Computed values

We ran PBE0-1/3 on a neutral scandium-on-indium antisite defect (Sc_In) in ScIn2N3 (Immm) (30-atom cell) and found that its calculated maximum bandgap in the neighbourhood of the Fermi energy is 3.425 eV and its calculated HOMO-LUMO gap is 3.425 eV. When a neutral vacant vanadium site (Va_V) (site 1 of 2) in HfV3C4 (R-3m) (32-atom cell) is calculated with DFT (r2SCAN), the average DOS within approximately ±0.4 eV of the Fermi level is 0.403 states/eV per atom. We ran PET-OMat-S+D3(BJ) (machine-learned potential) on CsRbAuP (Ama2) and found that its VRH shear modulus G is 8.22 GPa, its polycrystalline Young's modulus (Hill) is 21.78 GPa, its νH is 0.324, its longitudinal wave velocity of the polycrystalline aggregate is 2.351 km/s, its S-wave velocity of the polycrystalline material is 1.199 km/s and its Debye temperature from elastic wave velocities is 125.5 K. When the (001) surface of Rh5In6 (Immm) (20.3 Å film) is calculated with PET-MAD-S 1.6 (machine-learned potential), the surface energy γ is 1.18 J/m². When a lead substitutional on antimony (Pb_Sb) in Rh4Zn3Sb (I4/mmm) (1 in 4) is calculated with SevenNet-l3i5 (machine-learned potential), the energy of substitution is 0.95 eV. We ran PET-MAD-S 1.6 (machine-learned potential) on MgHgZn4Te6 (Cm) and found that its formation energy is -0.60 eV/atom. We ran N12 on Y3Ag3Al7Ge (P-1) (middle pair) and found that its average DOS within approximately ±0.4 eV of the Fermi level is 0.405 states/eV per atom. When a silicon substitutional on oxygen (Si_O) in 3R-CuInO2 (1 in 26) is calculated with hybrid DFT (HSE06), the calculated maximum bandgap in the neighbourhood of the Fermi energy is 1.362 eV, the calculated HOMO-LUMO gap is 1.362 eV, the net spin magnetic moment per cell is 2 Bohr magnetons and the largest single-site spin moment (m_max) is 0.331 Bohr magnetons. When ordered Hf0.125Zr0.25Ti0.625N (R3m) is calculated with rSCAN (remark: doubtful: it includes the strain energy of another functional's geometry), the formation energy is -1.95 eV/atom. We ran PET-OMAD-S+D3(BJ) (machine-learned potential) on BeCd4S5 (I-4) and found that its bulk modulus is 70 GPa. We ran DFT (PBEsol) on a bismuth substitutional on germanium (Bi_Ge) (site 1 of 2) in Pt2Ge (P31m) (1 in 18) and found that its lattice parameter along the a axis is 6.839 Å, its length of lattice vector c is 3.436 Å, its mean dopant–neighbour distance over the 9 closest atoms is 2.757 Å and its relative variation of the volume per atom is 1.698 %. When a neutral Cd-on-Zn antisite in Cd3ZnSe2Te2 (Pmm2) (32-atom cell, from the pure elements) is calculated with DFT-LDA (remark: doubtful: it includes the strain energy of another functional's geometry), the formation energy is -0.19 eV.